We ran PET-OMat-S+D3(BJ) (machine-learned potential) on PbCsBr2Cl in P4/mmm, #123 and found that its bulk modulus B is 22 GPa.
When Mo3WSe6Te2 in Pm, #6 is calculated with SevenNet-l3i5+D3(BJ) (machine-learned potential), the heat of formation is -0.5 eV per atom.
We ran DFT (PBE) on the neutral O interstitial in SnTlCsF6 in P3m1, #156 (calculated in a cell of 27 atoms) and found that its greatest distance moved by any host atom is 1.304 Å.
When a neutral P antisite on the As site (site 3 of 3) in Al2Ga4P3As3 in P3m1, #156 (calculated in a cell of 36 atoms) is calculated with SCAN, the theoretical largest energy gap near the Fermi level is 1.268 eV and the theoretical ε(lowest unoccupied) − ε(highest occupied) is 1.268 eV.
When ZrSn2GeSi4O16 in Fmmm, #69 is calculated with rigid-ion Morse (force field), the volume per atom is 10 A^3/atom.
When KPbP in Imma is calculated with DFT (PBE), the heat of formation is -0.1 eV per atom.
When the (110) face of Cu5Ni in P4/mmm, #123 (7.1 Å slab) is calculated with rSCAN (remark: doubtful), the density of states N(E) averaged over approximately EF ± 0.2 eV is 0.440 states/eV per atom.
When the (11-20) face of LuRbOS in R3m, #160 (3.7 Å slab) is calculated with DFT (r2SCAN) (remark: doubtful: it includes the strain energy of another functional's geometry), the γ_surf is 0.3 J/m2.
When GaAl3P4 in Pm, #6 is calculated with DFT (r2SCAN), the crystal density is 2.780 g/cm^3, the average nearest-neighbour interatomic distance is 2.367 Å, the a is 6.351 Å, the unit-cell parameter b is 3.863 Å, the cell length c is 6.684 Å and the lattice angle β of the conventional cell is 90.02 deg.
When the (100) face of MgSiO3 in C2/m, #12 (18.8 Å slab) is calculated with HSE06@PBE, the electron affinity χ is 2.8 eV.
We ran DFT (r2SCAN) on the (100) face of HgMg2 in Pnma, #62 (12.2 Å slab) and found that its density of states N(E) averaged over approximately EF ± 0.2 eV is 0.304 states/eV per atom.
We ran rev-vdW-DF2 on a neutral Te antisite on the Bi site (site 1 of 3) in Bi3SbS2Te4 in Cm, #8 (calculated in a cell of 30 atoms) (remark: doubtful) and found that its total spin moment per cell is 0.333 μ_B and its maximum atom-resolved spin moment is 0.062 μ_B.